Calculated properties

crystal	case	theory	remark	electron barrier height for polarization directed away from the interface [eV]	n-type Schottky barrier with polarisation pointing towards the interface [eV]	p-type Schottky barrier with polarisation pointing away from the interface [eV]	p-type Schottky barrier with polarisation pointing towards the interface [eV]
short-circuited metal-insulator-metal stack (metal: Pt(111), insulator: wurtzite Al0.67Sc0.33N(0001))	8 cation planes thick, ordered alloy with zigzag chains of the rarer cation, fcc Pt strained to fit the film, abrupt single-domain model, with Al in place of all the outermost cations at its top interface, polarized toward the top interface	RPBE on r2SCAN+rVV10 geometries	the same calculation in HSE06 missed its lab check	1.53	1.69	1.36	1.21
orthorhombic (Pca2_1) HfO2(001) ferroelectric capacitor with Al(111) electrodes at zero bias	8 cation layers thick, fcc Al strained to match the film, abrupt interfaces, single domain, polarization referenced to cubic fluorite	TASK on r2SCAN+rVV10 geometries	the same calculation in HSE06 missed its lab check; the electrode is strained by up to 7.3%	2.18	2.32	3.64	3.51